Q: What does MGGAC give for a sheet of Se4 Sn1 Ti1 (No. 13) (1 layer thick)?
A: The ionization potential is 6.5 eV.

Task: estimate the PBEsol result for an ordered LaP0.2As0.8(010) slab (No. 71) (t_film = 12.2 Å).
Answer: surface energy σ 0.7 J/m²

Task: estimate the HSE06 result for a substitutional cobalt impurity at the copper site (Co_Cu) in Ca2 Cu1 Pt3 (No. 166) (1 of 4 replaced).
Answer: ΔE_sub -0.1 eV

Task: estimate the r2SCAN+rVV10 result for Mn substituting for Cu in Ru2NiCu (P4/mmm) (1 in 9) (remark: doubtful: the cells may be in different spin or electronic states, so their differences needn't come from the stated change).
Answer: net magnetic moment of the simulation cell (spin only) 4.107 Bohr magnetons

Task: estimate the r2SCAN+rVV10 result for the (100) surface of SrPdAuSi2 (I-4m2) (8.7 Å film).
Answer: electronic DOS in a window of about ±0.2 eV centered on the Fermi energy 0.545 states/eV per atom

Q: What does AM05 give for Cr1 Ga4 Ti4 W1 (No. 83)?
A: The electronic DOS in a window of about ±0.4 eV centered on the Fermi energy is 0.681 states/eV per atom, the spin polarization P close to the Fermi level is -17.31 % and the highest spin magnetic moment among all atomic sites is 2.801 Bohr magnetons.

Q: What does LDA give for Al2 S2 Se1 (No. 109)?
A: The mean atomic volume is 23 Å³/atom.

Task: estimate the r2SCAN+D3(BJ) result for a substitutional iridium impurity at the indium site (Ir_In) in Ga1 In1 S3 (No. 169) (1 of 6 replaced).
Answer: ΔE_sub 2.5 eV

Task: estimate the r2SCAN result for C1 In4 O15 Ta4 (No. 1) (remark: doubtful).
Answer: highest spin magnetic moment among all atomic sites 1.171 Bohr magnetons

Task: estimate the r2SCAN+rVV10 result for a Hf3 N4 Nb1(11-20) slab (No. 166) (t_film = 7.9 Å).
Answer: surface energy σ 3.1 J/m²

Task: estimate the vdW-DF2 result for Co2 Li9 Mg1 O3 (No. 164).
Answer: calculated bandgap energy 0.0 eV

Q: What does HSE06 give for a Co1 Ni3 Pd4(11-20) slab (No. 156) (t_film = 3.9 Å)?
A: The electronic DOS in a window of about ±0.2 eV centered on the Fermi energy is 0.174 states/eV per atom, the spin polarization P close to the Fermi level is -5.35 % and the highest spin magnetic moment among all atomic sites is 2.313 Bohr magnetons.

Task: estimate the WC result for a (110) film of Ga1 Ni2 Zr1 (slab thickness of about 8 Å).
Answer: electronic DOS in a window of about ±0.2 eV centered on the Fermi energy 0.610 states/eV per atom

Task: estimate the PBEsol result for Pb substituting for Mg (next to 4 Hf and 8 In) in Mg3HfIn4 (C2/m) (1 in 12).
Answer: a-axis lattice constant 6.255 Å, lattice parameter b 6.251 Å, lattice parameter c 9.466 Å, avg. dopant–NN distance (12 neighbors) 3.163 Å and change in average atomic volume 1.137 %

Q: What does r2SCAN give for a neutral interstitial boron atom (B_i) in Au3 Pd1 Zr2 (No. 99) (24-atom host supercell)?
A: The electronic DOS in a window of about ±0.4 eV centered on the Fermi energy is 0.407 states/eV per atom.

Task: estimate the PBEsol result for an Al1 Cu2(001) slab (No. 63) (t_film = 10.6 Å).
Answer: surface energy σ 1.3 J/m²